Within PET-OMat-S (machine-learned potential), tetragonal MgZn2WN4 in #121 (remark: without LO-TO splitting) is found to have a highest Γ-point phonon frequency of 865 cm^-1.
trigonal CsIrSe2 in #164 (with the lattice vectors of CsIrS2) was studied in SevenNet-l3i5 (machine-learned potential) (remark: without LO-TO splitting), where its highest Γ-point phonon frequency equals 217 cm^-1.